1. near-interfacial V_O defect with one H atom added, a-HfO2 on a-Al2O3, 0.1 Å into the amorphous Al2O3 from interface 1: DFT-HSE06 (remark: one site in one model; one charge is only metastable; the glass itself may hold the carrier; this method missed its lab check) transition level above valence band of amorphous HfO2 (+1/0) 5.66 eV
2. the gas-phase dissociative ionization e⁻ + Co(EtCp)H → Co(EtCp)⁺ + H + 2 e⁻: CCSD(T)//ωB97X-D3(BJ) (remark: not checked against measurements) thermochemical threshold energy at 0 K 9.58 eV
3. HBr on α-quartz SiO2(0001) with 9.7 F per nm², coverage 0.70 per nm², intact: ωB97M-V//r2SCAN+rVV10 (remark: not checked against measurements) adsorption energy (negative if bound) -0.19 eV
4. O atom in an interstitial position near the boundary between monoclinic HfO2(001) and amorphous SiO2, 0.3 Å into the monoclinic HfO2 from interface 2, bonded to 2 Si at charge +2, bonded to 2 Si at charge -2, Fermi level at the VBM of monoclinic HfO2, against O2 molecules: DFT-r2SCAN (remark: one site in one model; the defect moves or rebonds away from this site; its depth differs with its charge; not checked against measurements) formation energy (charge +1) 0.09 eV
5. the gas-phase ligand exchange Pt(CH3)2(cod) + SiH2I2 → Pt(CH3)(cod)I + SiH2ICH3, cod: 1,5-cyclooctadiene: transition-state theory with Eckart tunneling on PBE0-D3(BJ)//ωB97X-D3(BJ) (remark: not checked against measurements; part of the path wasn't followed, so the barrier may be higher) log10 of the rate constant in cm³ molecule⁻¹ s⁻¹ (100 °C, high-pressure limit) -27.7, log10 of the rate constant in cm³ molecule⁻¹ s⁻¹ (200 °C, high-pressure limit) -25.4, log10 of the rate constant in cm³ molecule⁻¹ s⁻¹ (300 °C, high-pressure limit) -23.9, log10 of the rate constant in cm³ molecule⁻¹ s⁻¹ (400 °C, high-pressure limit) -22.9
6. one H sitting in an O vacancy of amorphous Sn-Zn oxide having Sn:Zn = 1:1, mean over sites: HISS (remark: a learned potential made the glass; not checked against measurements) reaction energy per H of filling the vacancy from H2 gas (negative if favourable) (charge 0 when empty and +1 when filled, Fermi level at the conduction band minimum) 0.09 eV, reaction energy per H of filling the vacancy from H2 gas (negative if favourable) (charge +2 when empty and +1 when filled, Fermi level at the conduction band minimum) -0.91 eV
7. WSi2 (space group No. 139), self-supporting film (orientation (110), thickness 1.14 nm), 5 atomic layers, with 5.6 Cl atoms/nm² adsorbed in an ordered layer on the top face, 300 K, current along [1-10]: RPBE on rescaled r2SCAN geometries (remark: not checked against measurements) ballistic conductance per width 6.10 G₀/nm, ballistic conductance per cross-sectional area 0.412 ×10¹⁵ S/m², ratio to the bulk's ballistic conductance per area 3.10, ratio to the bulk's conductivity (at the same constant relaxation time) 1.46, ratio to the clean film's ballistic conductance (along the same crystal direction) 0.942
8. polar orthorhombic HfO2 (space group 29) with cation-site Gd at 6.25% and compensating O vacancies on 1.56% of the O sublattice, (111) film at +2% biaxial strain, one quasi-random Hf30Gd2O63 cell, uniform polarization reversal with the polar and spacer layers swapping roles: HSE06 on r2SCAN+rVV10 geometries (remark: another path to the same state is lower; 4f levels left out) calculated band gap (at the transition state) 5.10 eV
9. ordered Mg0.125Zn0.875Se (space group No. 216), substitutional Re impurity at the Zn site (Re_Zn), an ordered alloy, on the 4b site with 4 Se neighbours at a mean 2.47 Å: DFT-HSE06 (remark: spin-orbit coupling matters here, and is left out; less sure for a partly filled d or f shell; a charge may not be stable; the host's gap may be too narrow) transition level above valence band (+3/+2) 0.05 eV, transition level below conduction band (+3/+2) 2.45 eV
10. hydroxylated monoclinic HfO2(-111) slab carrying 2.3 terminal OH groups, 2.3 bridging OH groups and 2.3 H2O molecules per square nanometer of surface, intact adsorbed H2O, coverage 0.76 per nm²: r2SCAN on r2SCAN+rVV10 geometries shift of the vacuum level by the adsorbate (relative to the adsorbate-free surface) -0.16 eV
11. amorphous In-Ga-Zn oxide (In:Ga:Zn = 2:1:1), O atom (bonded to 3 In and 1 Ga; 2.48 Å from the defect) at an O vacancy with one H 3.4 Å away (charge -1; as H on metal; the missing O was bonded to 3 In and 1 Zn; the metals nearest to the vacant site are Ga at 1.6 Å, In at 1.7 Å, In at 2.4 Å, Zn at 3.0 Å and In at 3.6 Å): DFT-r2SCAN (remark: such values missed their lab check; a learned potential made the glass; metals trap two of the electrons, and in HSE06 such forms are almost never as stable as charge +1) quadrupole coupling C_Q of ¹⁷O 3.49 MHz, field-gradient asymmetry η 0.47
12. hydroxylated α-Al2O3(0001), with 15.3 bridging OH per nm², band of the Al-O stretch of OH bonded to two Al and Ru (2 modes per cell) at the reacting site after the step O-H* + Ru(EtCp)2 → O-Ru(EtCp)* + EtCpH, 1.4 nm² cell: DFT-PBEsol (remark: the product may have lower forms) mean length of the stretching bonds 1.850 Å